Calculated properties

crystal & space group & functional & result \\
\hline
Sr2AgO2I & R-3m & r2SCAN meta-GGA & Voigt–Reuss–Hill shear modulus 18.85 GPa; modulus of elasticity (Hill average) 50.19 GPa; C11 81.51 GPa; C12 38.84 GPa; C13 29.98 GPa \\
InCuPd2 & P4/mmm, #123 & TM & density of states within about 0.2 eV of the Fermi energy 0.217 states/eV per atom; avg. Fermi velocity vF 6.152 10⁵ m/s \\
WMoTe4 & Amm2 & HSE06 hybrid DFT & calculated smallest direct gap 1.472 eV \\
Ni3Nb & R-3m, #166 & SevenNet-0 (machine-learned potential) & Voigt–Reuss–Hill shear modulus 49.13 GPa; modulus of elasticity (Hill average) 137.9 GPa; energy relative to the P21/m phase -8.58 meV per atom; νH 0.403; polycrystalline P-wave velocity 5.791 km s⁻¹; shear sound speed (polycrystalline) 2.331 km s⁻¹ \\